First-principles data

gaseous Ir(C2H4), name: (ethylene)iridium by CCSD(T)//ωB97X-D3(BJ) (remark: not checked against measurements) → vertical ionization energy 7.66 eV, IP_ad 7.65 eV, E(neutral) − E(anion) with both at the neutral equilibrium geometry 0.81 eV
amorphous oxide with a metal composition of In:Ga:Zn = 2:3:1, In atom (neighbours O at 2.10, 2.12, 2.19, 2.23, 2.26 and 2.38 Å; nearest metal Ga at 2.98 Å; 4.91 Å from the defect) at an O vacancy (charge +1; the missing O was bonded to 2 Ga and 1 Zn; nearest metals Ga at 1.8 Å, Zn at 2.0 Å, In at 2.5 Å, Ga at 3.0 Å and Zn at 3.2 Å) by r2SCAN meta-GGA (remark: a learned potential made the glass; it may ionize in a larger cell; this form is never the stable one in HSE06) → atomic s spin population ρs in the PAW sphere 0.007 electrons, l = 1 projected spin population in the atom's PAW augmentation sphere 0.002 electrons, local d spin magnetization in the PAW sphere 0.001 electrons
the reaction CH3C(O)CHC(CH2)O* → CH2C(O)CHC(CH2)O* + H* on Ru(0001) by harmonic transition-state theory on optB88-vdW//rev-vdW-DF2 (remark: the same calculation in rev-vdW-DF2 missed its lab check on barriers) → log10 k_fwd (s⁻¹) at 200 °C 11.0, log10 k_fwd (s⁻¹) at 300 °C 11.3, log10 k_fwd (s⁻¹) at 400 °C 11.5, log10(k_rev/s⁻¹) at 300 °C, per site at unit coverages 6.5
CH3CH2C(O)CCHCHCH(a) → CH3CH2C(O)CCHCHC(a) + H(a) on the Co(0001) facet by harmonic transition-state theory on rev-vdW-DF2 (remark: this method missed its lab check on barriers) → log10 k_fwd (s⁻¹) at 200 °C 9.4, log10 k_fwd (s⁻¹) at 300 °C 10.2, log10 k_fwd (s⁻¹) at 400 °C 10.7, log10(k_rev/s⁻¹) at 300 °C, per site at unit coverages 8.7
β-Si3N4, Pt on the Si site (PtSi), M_tot = 0 μ_B at q = -2, M_tot = 1 μ_B at q = -3 by DD-r²SCAN (remark: the spin is unsure) → trap level Et − Ev (-2/-3) 4.21 eV, trap depth Ec − Et (-2/-3) 2.74 eV
α-quartz SiO2, Ga–B complex (GaSi–BSi), charge -1, spin 1/2, about C1 symmetry, nucleus: Ga with 4 O at 1.78 to 1.91 Å, part of the defect, 1.91 Å from the atom with the most spin by DD-PBE0 on HSE06 geometries → ⁶⁹Ga quadrupolar coupling constant CQ 31.7 MHz, integrated spin magnetization in the atom's Voronoi volume -0.005 electrons
δ-Ni2Si(100) (axes b < a < c), Ni-terminated, with an atomic O adlayer, 1.05 nm² surface supercell by rev-vdW-DF2 (remark: not checked against measurements) → average formation energy per adsorbate with respect to O2 gas, 1.0 adsorbates/nm² -2.69 eV, average formation energy per adsorbate with respect to O2 gas, 3.8 adsorbates/nm² -2.67 eV, average formation energy per adsorbate with respect to O2 gas, 5.7 adsorbates/nm² -2.57 eV
gaseous Co(C2H4)2, name: bis(ethylene)cobalt by ωB97M-V//ωB97X-D3(BJ) (remark: not checked against measurements; the double hybrid and the other functionals disagree; spin-contaminated) → vertical ionization energy 6.11 eV, IP_ad 5.86 eV